LDA run on ZnGeO2 in P4/nmm, #129, with the lattice vectors of SnGeO2 finished: conduction-band effective mass = 0.49 m0
PBEsol run on SnGeSi10 in Cm, #8, +1.2% isotropic strain within the (001) plane (remark: doubtful: the gap is so narrow that the bands may be inverted) finished: conduction-band effective mass = 0.28 m0
PBEsol run on CuAu-ordered Al0.5In0.5As, +1.2% isotropic strain within the (001) plane finished: conduction-band effective mass = 0.05 m0
PBE run on ordered Ba2Hf1.5Zr0.5O5S in P4mm, #99, -1% isotropic strain within the (001) plane finished: conduction-band effective mass = 0.70 m0
PBEsol run on ordered Sc0.6In0.4N in R-3m, #166, +1.6% isotropic strain within the (0001) plane (remark: doubtful: the differences between the cells may be largely numerical noise or rounding) finished: conduction-band effective mass = 0.38 m0
LDA run on GaAl5As6 in Pmm2, #25 (remark: doubtful) finished: conduction-band effective mass = 0.34 m0
LAK run on HfSi3C4 in P3m1, at 5 GPa (remark: doubtful) finished: conduction-band effective mass = 0.85 m0
PBE run on Hf5SiN8 in R-3m, #166 finished: conduction-band effective mass = 0.34 m0
r2SCAN run on alpha-WO3 in P4/nmm, #129 (remark: doubtful) finished: conduction-band effective mass = 0.27 m0; vs measured: WO3 (P21/c): electron mass 0.9 m_e (298 K, approximate value)
PBE+D3(BJ) run on CdSn3O4 in P4mm, #99 finished: conduction-band effective mass = 0.93 m0
PBEsol run on Tl3VSe4 in I-43m, #217 finished: conduction-band effective mass = 1.31 m0
LDA run on Cs2HgCl4 in P21, #4 (remark: doubtful: it relaxed to a cell whose proportions differ from the given one's by over 8%) finished: conduction-band effective mass = 0.47 m0